DFT results

compound & case & functional & remark & result \\
\hline
clean Si(111)-2×2 with adatoms & band of the umbrella of CH3 bonded to Si (one mode per cell) at the reacting site after the step SiH3CH3(g) → SiH2CH3* + H* (at an adatom and the nearest rest atom (bare Si and bare Si)), simulation cell of 1.5 nm² & rev-vdW-DF2 & the product may have lower forms & band position (harmonic approximation) 1232 cm-1 \\
α-cristobalite SiO₂(101) with a single-silanol density of 4.9 nm⁻² & band of the Si-O stretch of OH bonded to Hf and Si (mixed with the motion of the slab's own bonds; one mode per cell) at the reacting site after the step O-HfCl3* + N2H4 → O-HfCl2(NHNH2)* + HCl (earlier: HfCl4 binds at O-H and loses Cl as HCl), simulation cell of 1.6 nm² & r²SCAN+rVV10 & such values missed their lab check in r2SCAN+rVV10; the product may have lower forms & band position (harmonic approximation) 840 cm-1; ω_harm (D in place of H) 851 cm-1 \\